Computed values

Sc₃Ni₂Zn₄ in C2/m, #12 / DFT (r2SCAN) / reflectivity (450 nm) 51 % / reflectivity (550 nm) 54 % / reflectivity (633 nm) 59 % / reflectivity (650 nm) 61 %